Calculated properties

Formula & System & Theory & Remark & Result \\
\hline
α-cristobalite SiO2(101) with 4.9 single silanols per nm² & etch step (*O)SnF3 + HCl(g) → *OH + SnClF3(g) (HCl breaking the last Sn-O back bond; once the site has reacted with 2 HF; Sn in place of the reacting Si atom; the site also has a dative bond to *OH), 1.63 nm² cell & HSE06-D3(BJ)//r2SCAN+rVV10 & not checked against measurements & adsorption energy before reaction (negative if bound) -0.43 eV; reaction energy (from the separated reactants to the separated products) 0.55 eV; reaction energy (from the separated reactants to the separated products, at the best site found) 0.47 eV \\
otherwise H-covered Si(110) & reaction GeCl2(g) → GeCl2* (addition to dangling bonds; the Ge atom bridges the two sites) at two bonded surface atoms (bare Si and bare Si), 1.25 nm² cell & HSE06-D3(BJ)//r2SCAN+rVV10 & not checked against measurements; one of the step's bonds has already formed & adsorption energy before reaction (negative if bound) -1.06 eV \\